{"formula": "Mn9PtNi2", "sg": "P4/mmm", "xc": "DFT-PBEsol", "remark": "not the ground state", "magnetic moment [μB per atom]": 0.20}